(121)-oriented orthorhombic perovskite SrHfO3 surface (Pnma)
functional: the study of adsorption in HSE06 (starting from r2SCAN's structures)
energy of hydrogen adsorption with the Heyd–Scuseria–Ernzerhof (HSE06) functional: 0.666 eV